Within LAK with a full core hole on r2SCAN geometries, an O atom (neighbours Zn at 2.02 Å (which has 4 O), In at 2.13 Å (5 O), In at 2.14 Å (6 O), In at 2.27 Å (6 O)) in amorphous InGaZnO4 (defect-free, quenched sample 2, 1 eV broadening, energy scale calibrated to ZnO's measured peak) (remark: not checked against measurements; a learned potential made the glass) is found to have a peak cross-section of the O K-edge absorption (1st of 5 peaks) of 0.95 Mb, a peak cross-section of the O K-edge absorption (2nd of 5 peaks) of 0.85 Mb, a peak cross-section of the O K-edge absorption (3rd of 5 peaks) of 0.91 Mb, a peak cross-section of the O K-edge absorption (4th of 5 peaks) of 0.41 Mb and a peak cross-section of the O K-edge absorption (5th of 5 peaks) of 0.36 Mb.
Within LAK on r2SCAN geometries, an O atom (neighbours In at 2.03 Å (which has 4 O), Zn at 2.13 Å (4 O), Zn at 2.13 Å (4 O), In at 2.44 Å (6 O); 2.6 Å from the defect) at an O vacancy holding one H (charge +1; as H on metal; the missing O was bonded to 3 In and 1 Zn; nearest metals Zn at 1.9 Å, In at 2.2 Å, In at 2.3 Å, In at 2.7 Å and Zn at 3.6 Å) in non-crystalline In–Ga–Zn oxide with [In]:[Ga]:[Zn] = 1:1:2 (remark: such values missed their lab check; a learned potential made the glass; includes a lasting rearrangement of the glass) is found to have a quadrupole coupling C_Q of ¹⁷O of -3.18 MHz and a field-gradient asymmetry η of 0.31.
the Si-O bond-breaking step in wet etching of a silylated oxide or low-k film by aqueous OH⁻ (cluster model SiF₃-OSi(CH₃)₃) (3 further explicit waters, etchant at 1 mol/L, associative path) was studied in ωB97M-V/SMD//B3LYP-D4 (remark: this method missed its lab check), where its Gibbs energy of the reactant complex relative to the separated reactants (25 °C) equals 34.4 kJ/mol, its Gibbs energy of the first intermediate relative to the separated reactants (adduct, 25 °C) equals -65.2 kJ/mol, its Gibbs energy of the second transition state relative to the separated reactants (Si-O forms, 25 °C) equals -30.4 kJ/mol, its Gibbs energy of the second intermediate relative to the separated reactants (adduct, 25 °C) equals -31.9 kJ/mol, its Gibbs energy of the third transition state relative to the separated reactants (2 H transfers, 25 °C) equals 9.4 kJ/mol and its Gibbs energy of the third intermediate relative to the separated reactants (adduct, 25 °C) equals -19.0 kJ/mol.
Within DFT-HSE06, a Gd_Ga center in beta-Ga₂O₃ in No. 12 (on the 4i site with 6 O neighbours at a mean 2.00 Å, with the pure elements as reservoirs) (remark: the guest's 4f shell is frozen; not checked against measurements) is found to have a formation energy with Fermi level in mid gap of -2.85 eV, a most stable charge with Fermi level in mid gap of 0.00 e and a formation energy with Fermi level at valence band top (charge 0) of -2.85 eV.
Within PBE0-D3(BJ)/SMD//B3LYP-D4, the cleavage of the Ge–Si bond by NH₃ in water for the Ge(SiH₃)(OH)₂-SiH₃ cluster model of SiGe (3 further explicit waters, etchant at 1 mol/L, direct path with no adduct) (remark: this method missed its lab check; ωB97M-V's barriers for Ge and SiGe are far above those from measured etch rates) is found to have a Gibbs energy barrier at 25 °C (largest rise from the reactants or any minimum reached first) of 136.2 kJ/mol and a log10 of the Eyring rate per bond in s⁻¹ (25 °C, 1 mol/L of etchant) of -11.1.
Within DFT-HSE06, a H₂_i molecule in a-In-Ga-Zn-O at an In:Ga:Zn atomic ratio of 4:2:3 (remark: a learned potential made the glass; not checked against measurements) is found to have a standard deviation over sites beside voids of the lowest single-hop barrier (charge 0, from H2 to one H on metal and a hydroxyl) of 0.09 eV and a standard deviation over sites beside voids of the lowest single-hop barrier (charge 0, H2 moves to another place) of 0.71 eV.
Within ωB97M-V//ωB97X-D3(BJ), the gas-phase dissociative ionization e⁻ + MoCl2(PMe3)2 → MoCl(PMe3)2⁺ + Cl + 2 e⁻ (remark: not checked against measurements; a ground state's spin is unsure) is found to have a thermochemical threshold energy at 0 K of 9.84 eV.
Within transition-state theory on CCSD(T)//PBE0-D3(BJ), the gas-phase reaction TaF4(OEt) → TaF4(OH) + C2H4 (remark: not checked against measurements) is found to have a log10 of the high-pressure rate constant in s⁻¹ (200 °C) of -11.2, a log10 of the high-pressure rate constant in s⁻¹ (300 °C) of -6.9 and a log10 of the high-pressure rate constant in s⁻¹ (400 °C) of -3.8.
PF₃⁺ formation by elimination of neutral Co(PF₃) from gas-phase Co(PF₃)₂⁺ was studied in ωB97M-V//ωB97X-D3(BJ) (remark: not checked against measurements; the double hybrid and the other functionals disagree; spin-contaminated), where its dissociation energy at 0 K equals 6.25 eV.
Within r2SCAN+rVV10, a 4-layer stack of WSe2 in AbA BcB CbC BcB stacking (sites lettered from the bottom, anions in capitals) (remark: not checked against measurements) is found to have an interlayer binding energy (per interface) of 22.25 meV/Å², an electrostatic potential step (vacuum above minus below) of -48.5 mV and an out-of-plane 2D polarization (positive upward) of -0.429 pC/m.
H₂ dissociation (H₂* → 2 H*) on Ru(0001) with 5.9 preadsorbed C₂H₅ per nm² (1.02 nm² cell) was studied in harmonic transition-state theory on optB88-vdW//rev-vdW-DF2 (remark: the same calculation in rev-vdW-DF2 missed its lab check on clean surfaces' barriers; a stray imaginary mode, so a lower structure may lie near; an adsorbed state may be short-lived; getting through the layer probably has a higher barrier; no saddle, as the path falls straight to the products), where its log10 of the forward rate constant in s⁻¹ (200 °C) equals 10.6, its log10 of the forward rate constant in s⁻¹ (300 °C) equals 10.6 and its log10 of the forward rate constant in s⁻¹ (400 °C) equals 10.6.
eta2-AlCu was studied in r2SCAN+rVV10//rev-vdW-DF2, where its formation energy equals -0.24 eV per atom. In experiments on it, the formation enthalpy is -9.8 kcal/mol (298 K).
Within PBE0-D3(BJ), gaseous Si(OMe)3(hfac) (hfac: hexafluoroacetylacetonato) is found to have a dipole moment of 2.11 D, a HOMO energy of -8.20 eV, a theoretical HOMO-LUMO gap of 5.56 eV, a zero-point energy of 517.9 kJ/mol, a standard entropy at 298 K of 673 J/(mol K) and a harmonic wavenumber of the strongest infrared band of 1240 cm-1.
the reaction cyclo[CH(SiI2)CHCHCHCH]* → cyclo[CH(SiI)CHCHCHCH]* + I* on Ru/Si-terminated CsCl-type RuSi(110) was studied in rev-vdW-DF2, where its Si-I distance in the transition state (breaking bond) equals 2.87 Å, its magnitude of the transition state's imaginary frequency (rigid slab) equals 26 cm-1, its net Bader charge on the adsorbate in the transition state equals -0.24 e and its zero-point correction to the forward barrier equals -0.01 eV.
Within LAK on r2SCAN geometries, a Ga atom (bonded to 4 O; 3.58 Å from the defect) at interstitial H (charge -1; as H on metal; nearest metals Zn at 1.7 Å, Zn at 1.8 Å, Ga at 2.5 Å, Zn at 3.1 Å and Ga at 3.3 Å) in amorphous Ga-Zn oxide (Ga:Zn = 1:1) (remark: such values missed their lab check; a learned potential made the glass; usually not the lowest form at this charge) is found to have a quadrupole coupling C_Q of ⁷¹Ga of 12.7 MHz.
the dissociation of [Cr(NH₃)₃(H₂O)₃]³⁺ into [Cr(NH₃)₃(OH)(H₂O)₂]²⁺ and H⁺ in water was studied in ωB97M-V/SMD//B3LYP-D4 with no outer waters and a literature proton hydration energy (remark: this method missed its lab check; the method's mean absolute error on like measurements is 4.1 log units), where its pKa at 25 °C equals -2.5 and its standard Gibbs energy of reaction at 25 °C equals -14.4 kJ/mol.
Within r2SCAN+rVV10, (cyclopentadienyl)trimethoxohafnium adsorbed on a full inhibitor layer of acetic acid (bound by AcOH + NH2* → C2H3O2* + NH3; 4.3 per nm²), less one molecule per cell, on amorphous Si3N4 with 4.3 NH2 and 4.3 NH per nm² (1.16 nm² cell) (remark: one patch of a glass that a learned potential made; the slab has a lower form) is found to have a shortest distance from the molecule's H to the surface's Si of 2.93 Å, a height of the precursor's Hf above the undisturbed layer's top heavy atom of 1.0 Å and a net Bader charge of the adsorbed molecule of 0.01 e.
Within ωB97X-D3(BJ), gaseous C2F3I (name: trifluoroiodoethylene) is found to have a zero-point energy of 0.530 eV, a lowest harmonic wavenumber of 148 cm-1 and a highest harmonic wavenumber of 1854 cm-1.
Within PBEsol ΔSCF on r2SCAN+rVV10 geometries, a Mg atom (in H2MgN; bonded to N, and to 2 O of the surface) of the adsorbed product of the step O-Mg(C5H5)* + NH3 → O-Mg(NH2)* + CpH (earlier: MgCp2 binds at O-H and loses Cp as CpH) on α-cristobalite SiO₂(101) surface with 4.9 single silanol groups per nm² (coverage 0.61 per nm²) (remark: its lab check passed, but had no case like this; its calibration, in a metal, may not carry over; the product may have lower forms) is found to have a core-level Mg 2p3/2 binding energy (from the vacuum level of the adsorbate-free surface, calibrated to one measured line) of 56.23 eV.
the reaction cyclo[C(CHCH3)CHCHCHCH]* + O* → cyclo[C(CHCH2)CHCHCHCH]* + OH* on Ir(111) was studied in rev-vdW-DF2 (remark: a lower path, on which other bonds change too, may exist), where its C-H distance in the transition state (breaking bond) equals 1.51 Å, its H-O distance in the transition state (forming bond) equals 1.09 Å, its magnitude of the transition state's imaginary frequency (rigid slab) equals 559 cm-1, its net Bader charge on the adsorbate in the transition state equals -0.63 e and its zero-point correction to the forward barrier equals -0.15 eV.
Within ωB97M-V/SMD//B3LYP-D4, the aqueous GeH₂(OH)-SGeH₃ + OH⁻ reaction (Ge–S cleavage, GeS₂ cluster model) (3 further explicit waters, etchant at 1 mol/L, associative path) (remark: this method missed its lab check) is found to have a gas-phase electronic part of the Gibbs energy barrier at 25 °C of -87.1 kJ/mol, a continuum solvation part of the Gibbs energy barrier at 25 °C of 66.6 kJ/mol, a zero-point part of the Gibbs energy barrier at 25 °C of 4.0 kJ/mol, a thermal enthalpy part of the Gibbs energy barrier at 25 °C of -2.7 kJ/mol and an entropic (-TΔS) part of the Gibbs energy barrier at 25 °C of 59.5 kJ/mol.
Within DFT-r2SCAN, an In atom (bonded to 5 O; 3.97 Å from the defect) at an O vacancy holding two H (charge 0; as two H on metals; the missing O was bonded to 2 In, 1 Ga and 1 Zn; nearest metals In at 2.1 Å, In at 2.1 Å, Ga at 2.3 Å, Zn at 2.8 Å and Ga at 3.3 Å) in non-crystalline In–Ga–Zn oxide with [In]:[Ga]:[Zn] = 3:1:2 (remark: not checked against measurements; a learned potential made the glass; includes a lasting rearrangement of the glass; with the core hole its sign may differ) is found to have an initial-state In 1s binding-energy shift (relative to its element's mean in the defect-free film) of -0.15 eV and an initial-state In 1s binding-energy shift (relative to the same atom without the defect) of -0.05 eV.
ScOsGe in P-62m (r2SCAN structure) was studied in DFT-r2SCAN, where its mean Fermi velocity equals 4.61 ×10⁵ m/s.
Within DFT-r2SCAN, a Ga atom (neighbours O at 1.90, 1.92, 1.94 and 2.07 Å; nearest metal Ga at 2.84 Å; 1.86 Å from the defect) with the most spin in its sphere at an O vacancy (charge +1; the missing O was bonded to 3 In and 1 Ga; nearest metals Ga at 1.9 Å, In at 2.3 Å, In at 2.6 Å, In at 2.6 Å and Ga at 3.2 Å) in non-crystalline In–Ga–Zn oxide with [In]:[Ga]:[Zn] = 1:4:1 (remark: not checked against measurements; a learned potential made the glass; this method's Ga and In couplings were 30 to 70% too small in two measured radicals; the isotropic part lacks core polarization; this form is never the stable one in HSE06) is found to have an isotropic ⁶⁹Ga hyperfine coupling of 1402 MHz, a principal ⁶⁹Ga hyperfine value (smallest in size) of 1362 MHz, a principal ⁶⁹Ga hyperfine value (middle in size) of 1364 MHz and a principal ⁶⁹Ga hyperfine value (largest in size) of 1481 MHz.